Simulation summary

ωB97X-D3(BJ) gives the gas-phase ZrH2F2 + SiH4 ligand-exchange product complex before dissociation into ZrH3F and SiH3F (S = 0) a r_Si–F (bond formed during the reaction) of 1.66 Å and a Mayer bond order of the new Si–F bond made by the reaction of 0.83.